Relaxed structures from a DFT study of these cases:
- N on Si's site with added H near the interface of pseudomorphic Si0.75Ge0.25 on Si(001)
- N on Si's site near the interface of pseudomorphic Si0.75Ge0.25 on Si(001)

They can include metastable forms and reference structures, such as a clean host or a free molecule. Learned potentials proposed many of the starting structures, and made any amorphous part.

A periodic cell (Ge30HNSi209, charge -2), relaxed in r2SCAN:
241
Lattice="12.174 0 0 0 12.174 0 0 0 32.9198" pbc="T T T"
Si 7.922 0.588 0.702
Si 11.566 1.848 0.696
Si 3.042 3.019 0.715
Si 6.682 4.276 0.701
Ge 10.345 5.47 0.722
Si 1.829 6.672 0.708
Si 5.47 7.914 0.711
Ge 9.123 9.127 0.719
Ge 0.631 10.299 0.691
Si 4.274 11.552 0.717
Ge 0.018 0.015 2.087
Si 3.666 1.198 2.084
Ge 7.313 2.43 2.097
Si 10.973 3.625 2.112
Si 2.414 4.838 2.063
Si 6.107 6.098 2.067
Si 9.753 7.303 2.129
Si 1.231 8.466 2.107
Si 4.86 9.724 2.093
Si 8.488 10.964 2.106
Si 7.917 6.695 3.449
Si 1.871 0.581 3.467
Si 5.472 1.774 3.475
Si 9.173 3.011 3.488
Si 0.615 4.259 3.463
Ge 4.251 5.478 3.451
Si 11.588 7.884 3.485
Si 3.041 9.107 3.468
Si 6.679 10.328 3.468
Ge 10.335 11.541 3.518
Si 7.306 8.499 4.809
Si 2.459 10.936 4.826
Si 6.089 12.143 4.849
Si 9.734 1.218 4.901
Ge 1.222 2.406 4.861
Ge 4.87 3.604 4.888
Ge 8.541 4.859 4.862
Si 0.023 6.066 4.856
Si 3.622 7.301 4.858
Si 11.011 9.688 4.871
Si 7.899 0.597 6.224
Si 10.407 5.445 6.243
Si 1.828 6.672 6.246
Ge 5.491 7.861 6.226
Ge 9.154 9.067 6.217
Si 4.25 11.557 6.194
Si 11.562 1.784 6.27
Si 3.025 3.022 6.293
Si 6.711 4.233 6.268
Ge 0.669 10.315 6.297
Si 3.637 1.164 7.592
Si 7.306 2.397 7.6
Si 10.993 3.619 7.616
Si 2.423 4.86 7.626
Si 6.096 6.027 7.642
Si 9.764 7.23 7.609
Ge 4.882 9.755 7.628
Ge 8.531 10.944 7.649
Si 1.303 8.453 7.699
Si 0.009 12.171 7.678
Si 5.47 1.746 8.921
Si 9.16 2.982 8.937
Si 1.851 0.585 9.023
Si 0.611 4.255 9.023
Si 4.246 5.421 8.982
Si 7.944 6.667 8.951
Ge 11.573 7.897 9.033
Si 6.703 10.289 9.035
Si 10.373 11.543 9.053
Ge 3.147 9.026 9.174
Si 4.827 3.536 10.246
Si 8.525 4.799 10.239
Si 9.724 1.205 10.37
Si 1.266 2.441 10.378
Si 0.016 6.063 10.433
Ge 7.16 8.4 10.442
Si 2.415 10.945 10.423
Ge 6.089 12.151 10.387
Si 10.915 9.725 10.453
Ge 3.896 7.114 10.678
Si 6.618 4.318 11.484
Ge 11.582 1.808 11.748
Ge 10.255 5.514 11.739
Si 7.905 0.695 11.777
Si 3.075 3.068 11.754
Si 1.823 6.671 11.815
Si 9.027 9.163 11.763
Si 0.595 10.324 11.779
Ge 4.247 11.5 11.849
Si 6.102 6.619 12.015
H 7.654 6.782 12.197
Si 7.278 2.612 13.044
Ge 4.957 9.438 13.015
Si 3.626 1.244 13.131
Si 9.416 7.292 13.149
Si 8.461 11.008 13.144
Ge 11.005 3.705 13.173
Si 2.62 4.935 13.167
Si 1.198 8.512 13.156
Si 12.171 12.139 13.158
N 5.964 6.391 13.804
Si 1.823 0.606 14.503
Ge 5.48 1.914 14.497
Si 9.075 3.15 14.491
Si 0.74 4.321 14.507
Si 4.493 5.702 14.543
Ge 11.409 7.939 14.454
Si 3.046 9.164 14.498
Si 6.617 10.391 14.502
Si 10.309 11.58 14.491
Si 7.554 6.728 14.58
Si 6.07 0.033 15.883
Ge 9.678 1.271 15.863
Ge 1.22 2.455 15.898
Si 4.888 3.778 15.884
Si 8.424 4.941 15.881
Ge 12.165 6.119 15.892
Si 3.618 7.389 15.922
Si 7.248 8.623 15.928
Si 10.91 9.79 15.894
Si 2.414 10.963 15.871
Si 10.279 5.515 17.239
Si 0.577 10.397 17.24
Si 4.23 11.613 17.237
Si 7.854 0.637 17.28
Si 11.524 1.874 17.273
Si 3.072 3.125 17.255
Si 6.679 4.286 17.305
Si 1.823 6.749 17.289
Si 5.437 7.996 17.29
Si 9.101 9.172 17.266
Si 12.141 0.039 18.618
Si 3.646 1.272 18.606
Si 10.906 3.7 18.619
Si 2.417 4.916 18.637
Si 6.063 6.143 18.628
Si 9.716 7.343 18.619
Si 1.191 8.58 18.625
Si 4.832 9.81 18.646
Si 8.493 10.993 18.635
Si 7.28 2.459 18.655
Si 1.806 0.659 19.966
Si 5.453 1.853 20.005
Si 9.107 3.074 20.004
Si 0.576 4.301 19.977
Si 4.245 5.521 19.997
Si 7.893 6.735 19.99
Si 11.543 7.95 19.983
Si 3.011 9.185 19.998
Si 6.67 10.389 20.001
Si 10.323 11.602 19.991
Si 1.19 2.473 21.341
Si 12.154 6.124 21.348
Si 6.066 0.033 21.369
Si 9.72 1.247 21.362
Si 4.848 3.688 21.356
Si 8.501 4.906 21.355
Si 3.629 7.348 21.352
Si 7.283 8.557 21.356
Si 10.932 9.773 21.351
Si 2.407 11.01 21.35
Si 7.896 0.637 22.724
Si 11.55 1.854 22.716
Si 3.018 3.075 22.709
Si 6.678 4.289 22.718
Si 10.332 5.509 22.714
Si 1.807 6.727 22.713
Si 5.458 7.943 22.716
Si 9.111 9.16 22.718
Si 0.586 10.383 22.712
Si 4.236 11.596 22.72
Si 12.155 0.028 24.082
Si 3.631 1.249 24.077
Si 7.289 2.462 24.082
Si 10.941 3.68 24.078
Si 2.416 4.898 24.076
Si 6.069 6.114 24.078
Si 9.724 7.331 24.078
Si 1.199 8.553 24.074
Si 4.85 9.766 24.079
Si 8.505 10.982 24.084
Si 1.81 0.631 25.442
Si 5.462 1.847 25.439
Si 9.118 3.063 25.442
Si 0.595 4.283 25.442
Si 4.246 5.497 25.439
Si 7.9 6.714 25.44
Si 11.552 7.935 25.44
Si 3.027 9.151 25.44
Si 6.679 10.367 25.442
Si 10.333 11.587 25.446
Si 6.071 0.018 26.803
Si 9.727 1.237 26.809
Si 1.205 2.456 26.806
Si 4.857 3.67 26.802
Si 8.508 4.885 26.804
Si 12.161 6.107 26.805
Si 3.639 7.322 26.799
Si 7.294 8.538 26.802
Si 10.945 9.758 26.806
Si 2.423 10.977 26.802
Si 7.899 0.62 28.166
Si 11.557 1.84 28.17
Si 3.037 3.055 28.167
Si 6.683 4.268 28.167
Si 10.336 5.486 28.166
Si 1.818 6.708 28.165
Si 5.469 7.92 28.16
Si 9.121 9.142 28.167
Si 0.602 10.36 28.165
Si 4.25 11.577 28.168
Si 12.172 0.01 29.527
Si 3.648 1.229 29.534
Si 7.292 2.441 29.533
Si 10.948 3.662 29.537
Si 2.43 4.881 29.527
Si 6.072 6.092 29.527
Si 9.726 7.309 29.525
Si 1.214 8.533 29.527
Si 4.867 9.743 29.521
Si 8.514 10.968 29.53
Si 1.825 0.61 30.894
Si 5.474 1.825 30.905
Si 9.12 3.042 30.895
Si 0.611 4.265 30.891
Si 4.253 5.479 30.899
Si 7.898 6.697 30.886
Si 11.559 7.909 30.877
Si 3.051 9.125 30.888
Si 6.689 10.349 30.889
Si 10.347 11.575 30.887
Si 8.492 4.866 32.245
Si 0.015 6.095 32.246
Si 7.274 8.514 32.246
Si 10.951 9.734 32.222
Si 2.473 10.958 32.241
Si 9.74 1.218 32.264
Si 1.219 2.436 32.257
Si 4.858 3.65 32.268
Si 3.648 7.302 32.268
Si 6.091 12.167 32.265

A periodic cell (Ge30HNSi209, charge -1, net moment 1 μB), relaxed in r2SCAN:
241
Lattice="12.174 0 0 0 12.174 0 0 0 32.9198" pbc="T T T"
Si 7.927 0.577 0.703
Si 11.572 1.835 0.706
Si 3.045 3.012 0.722
Si 6.687 4.265 0.702
Ge 10.349 5.453 0.73
Si 1.834 6.663 0.714
Si 5.477 7.903 0.711
Ge 9.13 9.113 0.722
Ge 0.638 10.29 0.699
Si 4.28 11.543 0.721
Ge 0.026 0.003 2.1
Si 3.673 1.189 2.089
Ge 7.318 2.419 2.099
Si 10.973 3.607 2.126
Si 2.412 4.83 2.071
Si 6.112 6.086 2.066
Si 9.758 7.289 2.135
Si 1.235 8.454 2.115
Si 4.866 9.712 2.093
Si 8.489 10.951 2.103
Ge 4.257 5.466 3.449
Si 7.92 6.68 3.45
Si 1.884 0.576 3.478
Si 5.48 1.763 3.479
Si 9.17 2.989 3.502
Si 0.612 4.252 3.475
Si 11.591 7.868 3.494
Si 3.049 9.096 3.469
Si 6.683 10.316 3.468
Ge 10.331 11.527 3.516
Si 7.307 8.483 4.807
Si 2.476 10.924 4.828
Si 9.73 1.19 4.915
Ge 1.235 2.405 4.87
Ge 4.878 3.595 4.889
Ge 8.542 4.847 4.867
Si 0.014 6.054 4.878
Si 3.623 7.285 4.855
Si 11 9.674 4.866
Si 6.097 12.13 4.85
Si 7.895 0.56 6.247
Si 1.84 6.651 6.248
Ge 5.493 7.842 6.222
Ge 9.147 9.043 6.222
Si 4.269 11.545 6.203
Si 11.567 1.777 6.261
Si 3.044 3.02 6.304
Si 6.718 4.215 6.275
Si 10.389 5.436 6.271
Ge 0.662 10.315 6.267
Si 3.65 1.154 7.595
Si 7.319 2.38 7.604
Si 11.002 3.603 7.615
Si 6.095 6.013 7.646
Si 9.727 7.221 7.647
Si 1.265 8.448 7.648
Ge 4.895 9.73 7.632
Si 2.448 4.855 7.654
Ge 8.523 10.894 7.68
Si 0.018 12.163 7.656
Si 5.482 1.744 8.923
Si 9.179 2.949 8.938
Si 1.849 0.595 9.008
Si 0.622 4.241 9.016
Si 4.288 5.406 9.025
Si 7.91 6.603 9.009
Ge 11.57 7.886 9.018
Si 10.392 11.53 9.031
Ge 3.082 9.066 9.1
Si 6.694 10.227 9.093
Si 4.87 3.52 10.295
Si 8.561 4.748 10.269
Si 9.759 1.173 10.364
Si 1.28 2.439 10.377
Si 0.017 6.052 10.404
Si 10.959 9.729 10.423
Si 2.39 10.95 10.399
Ge 6.128 12.139 10.38
Ge 7.262 8.356 10.541
Ge 3.765 7.182 10.573
Si 6.767 4.021 11.54
Ge 11.604 1.798 11.748
Ge 10.292 5.49 11.737
Si 7.976 0.568 11.771
Si 3.084 3.07 11.761
Si 1.795 6.67 11.806
Si 9.137 9.135 11.786
Si 0.6 10.335 11.784
Ge 4.222 11.585 11.774
Si 5.532 7.729 12.197
H 6.372 5.198 12.328
Si 7.377 2.395 13.091
Si 2.622 4.947 13.148
Si 9.51 7.282 13.138
Si 1.168 8.508 13.143
Si 3.628 1.261 13.155
Ge 11.026 3.686 13.176
Ge 4.834 9.747 13.235
Si 8.521 10.94 13.161
Si 0.01 12.141 13.167
N 5.887 6.681 13.651
Si 4.509 5.782 14.448
Si 7.527 6.794 14.448
Si 1.827 0.613 14.515
Ge 5.502 1.898 14.505
Si 9.111 3.12 14.505
Si 0.754 4.322 14.506
Ge 11.425 7.927 14.5
Si 10.336 11.581 14.514
Si 2.946 9.151 14.579
Si 6.697 10.422 14.576
Si 4.935 3.834 15.813
Si 8.389 4.966 15.793
Si 6.075 0.056 15.93
Ge 9.709 1.267 15.895
Ge 1.239 2.466 15.904
Ge 0 6.097 15.91
Si 3.629 7.372 15.937
Si 7.271 8.597 15.934
Si 10.916 9.792 15.916
Si 2.403 10.996 15.916
Si 3.112 3.157 17.214
Si 10.249 5.518 17.205
Si 7.878 0.644 17.304
Si 11.551 1.877 17.291
Si 6.694 4.31 17.278
Si 1.828 6.742 17.303
Si 5.451 7.991 17.298
Si 9.111 9.172 17.283
Si 0.578 10.394 17.271
Si 4.241 11.61 17.267
Si 12.154 0.045 18.639
Si 3.666 1.3 18.593
Si 7.291 2.481 18.645
Si 10.899 3.711 18.606
Si 2.434 4.91 18.637
Si 6.073 6.141 18.632
Si 9.721 7.333 18.62
Si 1.206 8.575 18.639
Si 4.848 9.803 18.66
Si 8.501 10.992 18.651
Si 1.829 0.672 19.964
Si 5.469 1.866 20.001
Si 9.115 3.079 20.005
Si 0.578 4.304 19.965
Si 4.255 5.52 20.002
Si 7.901 6.734 19.997
Si 11.551 7.941 19.986
Si 3.026 9.18 20.009
Si 6.682 10.388 20.017
Si 10.335 11.6 20.004
Si 1.193 2.478 21.338
Si 2.426 11.017 21.35
Si 6.077 0.041 21.369
Si 9.726 1.25 21.364
Si 4.858 3.69 21.362
Si 8.508 4.905 21.361
Si 12.166 6.119 21.351
Si 3.641 7.344 21.362
Si 7.294 8.554 21.366
Si 10.944 9.766 21.355
Si 7.905 0.638 22.728
Si 11.558 1.853 22.718
Si 3.024 3.076 22.71
Si 6.687 4.288 22.725
Si 10.342 5.505 22.717
Si 1.817 6.723 22.718
Si 5.47 7.94 22.726
Si 9.124 9.156 22.724
Si 0.601 10.383 22.71
Si 4.25 11.599 22.724
Si 12.164 0.025 24.082
Si 3.637 1.249 24.079
Si 7.297 2.46 24.088
Si 10.95 3.677 24.082
Si 2.424 4.895 24.081
Si 6.079 6.111 24.087
Si 9.735 7.326 24.084
Si 1.211 8.552 24.076
Si 4.861 9.766 24.083
Si 8.515 10.98 24.087
Si 1.818 0.627 25.445
Si 5.469 1.844 25.443
Si 9.127 3.059 25.447
Si 0.603 4.279 25.446
Si 4.255 5.492 25.445
Si 7.911 6.71 25.447
Si 11.563 7.933 25.443
Si 3.038 9.148 25.443
Si 6.69 10.364 25.447
Si 10.343 11.583 25.448
Si 6.079 0.014 26.807
Si 9.735 1.232 26.812
Si 1.212 2.45 26.809
Si 4.864 3.664 26.808
Si 8.517 4.879 26.81
Si 12.17 6.102 26.808
Si 3.647 7.318 26.804
Si 7.302 8.534 26.807
Si 10.954 9.753 26.809
Si 2.43 10.972 26.806
Si 7.907 0.614 28.17
Si 11.565 1.834 28.174
Si 3.044 3.048 28.172
Si 6.692 4.261 28.172
Si 10.346 5.48 28.17
Si 1.827 6.702 28.169
Si 5.478 7.913 28.164
Si 9.13 9.136 28.171
Si 0.61 10.353 28.17
Si 4.257 11.571 28.172
Si 0.005 0.003 29.533
Si 3.653 1.221 29.538
Si 7.299 2.433 29.538
Si 10.956 3.654 29.541
Si 2.436 4.873 29.532
Si 6.079 6.084 29.531
Si 9.734 7.302 29.529
Si 1.22 8.525 29.533
Si 4.872 9.736 29.525
Si 8.521 10.961 29.534
Si 1.831 0.602 30.9
Si 5.479 1.818 30.909
Si 9.128 3.032 30.9
Si 0.618 4.255 30.898
Si 4.259 5.47 30.903
Si 7.906 6.687 30.889
Si 11.566 7.899 30.884
Si 3.056 9.117 30.893
Si 6.696 10.341 30.892
Si 10.354 11.566 30.892
Si 8.498 4.855 32.248
Si 7.281 8.504 32.248
Si 10.958 9.725 32.227
Si 2.478 10.949 32.247
Si 9.748 1.208 32.269
Si 1.224 2.426 32.264
Si 4.861 3.641 32.273
Si 0.019 6.082 32.254
Si 3.652 7.292 32.271
Si 6.095 12.158 32.267

A periodic cell (Ge30HNSi209, charge -1, net moment 1 μB), relaxed in r2SCAN:
241
Lattice="12.174 0 0 0 12.174 0 0 0 32.9198" pbc="T T T"
Si 7.932 0.59 0.695
Si 11.576 1.85 0.691
Si 3.053 3.022 0.706
Si 6.693 4.278 0.692
Ge 10.36 5.476 0.71
Si 1.842 6.674 0.703
Si 5.483 7.915 0.707
Ge 9.136 9.128 0.716
Ge 0.643 10.303 0.688
Si 4.284 11.554 0.713
Ge 0.032 0.021 2.084
Si 3.678 1.203 2.076
Ge 7.327 2.435 2.088
Si 10.992 3.637 2.098
Si 2.43 4.84 2.055
Si 6.123 6.099 2.06
Si 9.771 7.304 2.124
Si 1.247 8.469 2.1
Si 4.874 9.727 2.088
Si 8.5 10.968 2.097
Ge 4.268 5.482 3.442
Si 7.933 6.698 3.441
Si 1.885 0.596 3.464
Si 5.484 1.783 3.463
Si 9.191 3.031 3.466
Si 0.634 4.262 3.454
Si 11.608 7.884 3.479
Si 3.055 9.115 3.462
Si 6.692 10.338 3.46
Ge 10.344 11.55 3.507
Si 0.047 6.065 4.85
Si 3.636 7.304 4.845
Si 7.323 8.506 4.794
Si 2.478 10.951 4.817
Si 6.106 12.159 4.837
Si 9.761 1.247 4.872
Ge 1.244 2.422 4.866
Ge 4.888 3.611 4.882
Ge 8.558 4.866 4.858
Si 11.022 9.692 4.853
Si 7.923 0.653 6.18
Si 10.431 5.441 6.233
Si 1.856 6.665 6.241
Ge 5.507 7.867 6.206
Ge 9.168 9.068 6.204
Si 4.266 11.586 6.187
Si 11.576 1.802 6.264
Si 3.053 3.036 6.298
Si 6.727 4.236 6.265
Ge 0.676 10.331 6.271
Si 3.67 1.187 7.606
Si 7.325 2.413 7.611
Si 10.998 3.624 7.624
Si 2.458 4.869 7.65
Si 6.098 6.036 7.628
Si 9.778 7.225 7.598
Ge 4.89 9.765 7.594
Ge 8.588 11.003 7.569
Si 0.031 0.009 7.66
Si 1.296 8.459 7.653
Si 7.965 6.599 8.928
Si 6.735 10.413 8.916
Si 1.867 0.605 9.01
Si 5.486 1.808 8.957
Si 9.16 3.013 8.964
Si 0.631 4.248 9.015
Si 4.302 5.399 9.021
Ge 11.591 7.894 9.016
Si 10.396 11.563 9.033
Ge 3.121 9.064 9.114
Ge 7.508 8.585 10.129
Si 8.463 4.778 10.327
Ge 6.135 0.006 10.375
Si 9.743 1.209 10.364
Si 1.291 2.443 10.381
Si 4.945 3.586 10.363
Si 0.027 6.054 10.412
Si 10.972 9.743 10.419
Si 2.415 10.951 10.397
Ge 3.819 7.159 10.579
Ge 11.601 1.804 11.745
Si 6.647 4.394 11.727
Ge 10.269 5.499 11.716
H 6.827 7.5 11.744
Si 7.949 0.651 11.786
Si 3.111 3.047 11.753
Si 1.826 6.648 11.812
Si 9.128 9.159 11.758
Si 0.621 10.328 11.776
Ge 4.264 11.499 11.783
Si 5.491 7.39 12.396
Si 7.308 2.542 13.029
Si 3.644 1.21 13.142
Si 9.427 7.263 13.121
Si 1.158 8.485 13.139
Si 8.49 10.968 13.137
Ge 10.99 3.689 13.173
Si 2.605 4.896 13.176
Ge 4.872 9.592 13.213
Si 0.003 12.131 13.157
N 5.809 6.491 13.902
Si 1.826 0.585 14.504
Ge 5.51 1.872 14.492
Si 9.071 3.099 14.491
Si 0.72 4.295 14.505
Si 7.495 6.691 14.528
Ge 11.377 7.908 14.469
Si 10.321 11.559 14.497
Si 4.416 5.642 14.616
Si 2.948 9.106 14.575
Si 6.691 10.369 14.562
Si 8.392 4.905 15.842
Si 6.067 0.015 15.905
Ge 9.686 1.244 15.874
Ge 1.217 2.434 15.898
Si 4.888 3.716 15.899
Ge 12.139 6.082 15.899
Si 7.258 8.554 15.94
Si 10.896 9.767 15.902
Si 2.395 10.959 15.903
Si 3.573 7.337 15.986
Si 10.241 5.489 17.226
Si 7.863 0.611 17.291
Si 11.526 1.847 17.28
Si 3.062 3.093 17.263
Si 6.673 4.265 17.305
Si 1.771 6.726 17.33
Si 5.427 7.964 17.302
Si 9.096 9.145 17.282
Si 0.561 10.367 17.259
Si 4.23 11.582 17.256
Si 12.135 0.017 18.63
Si 3.639 1.246 18.617
Si 10.892 3.678 18.612
Si 2.403 4.885 18.647
Si 6.054 6.115 18.638
Si 9.707 7.313 18.627
Si 8.487 10.968 18.648
Si 7.278 2.438 18.656
Si 1.17 8.562 18.657
Si 4.831 9.78 18.66
Si 1.802 0.632 19.976
Si 5.451 1.834 20.007
Si 9.103 3.051 20.007
Si 0.56 4.276 19.98
Si 4.233 5.498 20.003
Si 7.884 6.712 19.998
Si 11.525 7.926 20.003
Si 3.006 9.16 20.01
Si 6.666 10.368 20.014
Si 10.319 11.578 20.002
Si 1.182 2.45 21.344
Si 6.065 0.017 21.374
Si 9.717 1.228 21.367
Si 4.844 3.668 21.36
Si 8.497 4.884 21.359
Si 12.15 6.1 21.356
Si 3.626 7.325 21.361
Si 7.28 8.536 21.365
Si 10.924 9.752 21.365
Si 2.407 10.988 21.361
Si 7.894 0.62 22.73
Si 11.546 1.834 22.722
Si 3.013 3.057 22.711
Si 6.674 4.271 22.721
Si 10.327 5.488 22.719
Si 1.803 6.707 22.719
Si 5.455 7.924 22.723
Si 9.105 9.143 22.729
Si 0.584 10.363 22.719
Si 4.237 11.58 22.726
Si 12.155 0.011 24.087
Si 3.631 1.234 24.08
Si 7.289 2.447 24.086
Si 10.941 3.662 24.082
Si 2.416 4.88 24.079
Si 6.07 6.097 24.082
Si 9.724 7.313 24.083
Si 1.2 8.535 24.079
Si 4.852 9.751 24.083
Si 8.504 10.968 24.091
Si 1.812 0.618 25.444
Si 5.462 1.834 25.441
Si 9.119 3.05 25.445
Si 0.596 4.269 25.444
Si 4.247 5.483 25.441
Si 7.901 6.7 25.443
Si 11.552 7.921 25.443
Si 3.029 9.138 25.442
Si 6.679 10.354 25.447
Si 10.334 11.573 25.45
Si 6.075 0.008 26.805
Si 9.731 1.226 26.81
Si 1.21 2.444 26.807
Si 4.861 3.658 26.803
Si 8.512 4.873 26.807
Si 12.165 6.095 26.806
Si 3.643 7.311 26.8
Si 7.298 8.527 26.804
Si 10.95 9.745 26.807
Si 2.428 10.966 26.803
Si 7.904 0.611 28.166
Si 11.562 1.832 28.17
Si 3.042 3.047 28.167
Si 6.688 4.259 28.167
Si 10.341 5.478 28.166
Si 1.823 6.7 28.164
Si 5.474 7.911 28.16
Si 9.126 9.134 28.167
Si 0.607 10.352 28.164
Si 4.254 11.568 28.168
Si 0.006 0.004 29.526
Si 3.655 1.222 29.532
Si 7.3 2.434 29.532
Si 10.956 3.656 29.535
Si 2.438 4.875 29.525
Si 6.08 6.086 29.525
Si 9.735 7.303 29.524
Si 1.223 8.528 29.524
Si 4.875 9.737 29.52
Si 8.522 10.961 29.529
Si 1.833 0.607 30.892
Si 5.482 1.822 30.902
Si 9.128 3.038 30.892
Si 0.62 4.262 30.888
Si 4.261 5.476 30.895
Si 7.907 6.694 30.883
Si 11.569 7.909 30.873
Si 3.059 9.122 30.886
Si 6.697 10.345 30.887
Si 10.355 11.571 30.884
Si 8.505 4.865 32.24
Si 0.029 6.097 32.239
Si 7.286 8.512 32.244
Si 10.963 9.734 32.22
Si 2.484 10.957 32.237
Si 9.751 1.217 32.259
Si 1.229 2.435 32.252
Si 4.869 3.649 32.262
Si 3.66 7.3 32.264
Si 6.101 12.165 32.261
